* ordered Ge₁.₅Sn₁.₅N₄ (R3): PET-OMat-S (machine-learned potential) elastic stiffness c44 51.53 GPa, Poisson's ratio (Hill) 0.302, empirically estimated Vickers hardness 8.454 GPa, polycrystalline longitudinal elastic wave velocity v_l 5.745 km s⁻¹, transverse wave speed c_T in a polycrystalline solid 3.057 km s⁻¹, θ_D^el 426.2 K
* HfSSe (P2/m), uniaxially strained by +1% along [001], zero transverse strain: PBE+D3(BJ) E_strain 0.858 meV atom⁻¹, uniaxial stress (tension positive) 1.289 GPa
* Li₂AuAgSn₂ (P-6m2), under biaxial strain of +2% in the (0001) plane: PET-OMAD-S (machine-learned potential) E_strain 7.288 meV atom⁻¹, average in-plane stress (σ_xx + σ_yy)/2 (tensile > 0) 2.900 GPa
* MnVAsP (P3m1): DFT (PBEsol) V/N 13 Å³ per atom
* W2Mo (Fmmm), +1.5% uniaxial strain along [100]: DFT (PBE) maximum distance from W to its first-shell neighbors 2.763 angstrom, mean lateral strain ε_lat -0.419 %
* CsTe₂O₆ (Fd-3m): DFT (PBEsol) mean density of states in a window of roughly ±0.4 eV centred on E_F 0.069 states/eV per atom
* K2NiF4-type Rb2ZnF4 (I4/mmm): mBJ calculated band-gap energy 7.3 eV
* TaNbV₂O₁₀ (Pm): DFT (PBEsol) transverse wave speed c_T in a polycrystalline solid 3.097 km s⁻¹, θ_D^el 441.9 K